LC-ωPBE-D3(BJ)/SMD//B3LYP-D4 predicts that the aqueous cleavage of the Ge-N bond of GeF3-NH2 (a cluster model of the oxidised surface of a nitride of Ge) by HF (3 further explicit waters, etchant at 1 mol/L, associative path) (remark: this method missed its lab check) has a ΔG(separated reactants → reactant complex) at 25 °C of 31.2 kJ mol⁻¹, a Gibbs free energy of the first intermediate (adduct) relative to the separated reactants at 25 °C of -19.8 kJ mol⁻¹, a ΔG(separated reactants → TS2) at 25 °C with 2 H transfers in TS2 of -18.3 kJ mol⁻¹, a G_rel of intermediate 2 (adduct, 25 °C, reference: reactants at infinite separation) of -48.5 kJ mol⁻¹, a free energy of the Ge–O bond-forming transition state TS3 relative to the isolated reactants at 25 °C of -36.9 kJ mol⁻¹ and a Gibbs free energy change for forming the third intermediate (adduct) from the isolated reactants at 25 °C of -97.6 kJ mol⁻¹. ωB97M-V/SMD//B3LYP-D4 gives the aqueous cleavage of the Si-N bond of Si(OH)3-NHSiH3 (a cluster model of silicon nitride) by H3PO4 (2 further explicit waters, etchant at 1 mol/L, associative path) (remark: this method missed its lab check) a ΔG(separated reactants → reactant complex) at 25 °C of 22.7 kJ mol⁻¹, a free energy of the Si–O bond-forming transition state TS1 relative to the isolated reactants at 25 °C of 36.8 kJ mol⁻¹, a ΔGIM relative to the sum of the isolated reactants (adduct intermediate, T = 25 °C) of -0.7 kJ mol⁻¹, a G_rel(TS2) at 25 °C (Si–N bond rupture, isolated reactants = 0) of 14.1 kJ mol⁻¹ and a relative free energy of the product complex (PC) at 25 °C, with the sum of the isolated reactants set to zero of -37.4 kJ mol⁻¹. r2SCAN-D4/SMD//B3LYP-D4 gives the aqueous oxidation of the Si-H bond of SiH(OH)2-H by peracetic acid (3 further explicit waters, etchant at 1 mol/L, multistep oxidation) (remark: this method missed its lab check) a ΔG(separated reactants → reactant complex) at 25 °C of 11.1 kJ mol⁻¹, a free energy of TS1 with respect to the isolated reactants at 25 °C (Si–O formation with 3 H transfers) of 54.9 kJ mol⁻¹, a Gibbs free energy of the first intermediate (adduct) relative to the separated reactants at 25 °C of 31.8 kJ mol⁻¹, a G_rel of intermediate 2 (adduct, 25 °C, reference: reactants at infinite separation) of 49.5 kJ mol⁻¹, a Gibbs energy of the third transition state relative to the separated reactants (H-O forms, Si-H breaks and O-O breaks, 25 °C) of 46.6 kJ/mol and a relative free energy of the product complex (PC) at 25 °C, with the sum of the isolated reactants set to zero of -437.7 kJ mol⁻¹. DLPNO-CCSD(T)/CBS//B3LYP-D4 plus ωB97M-V/SMD solvation predicts that GeH₂F–SiH₃ + H2O (aqueous Ge–Si cleavage, SiGe cluster model) (direct reaction in pure water with 3 more waters included explicitly, no intermediate adduct) (remark: this method missed its lab check) has a ΔG(separated reactants → reactant complex) at 25 °C of 23.2 kJ mol⁻¹, a G_rel of the TS (Ge–O formation + Ge–Si scission + 3 H transfers, 25 °C, zero at isolated reactants) of 182.7 kJ mol⁻¹ and a relative free energy of the product complex (PC) at 25 °C, with the sum of the isolated reactants set to zero of -0.7 kJ mol⁻¹.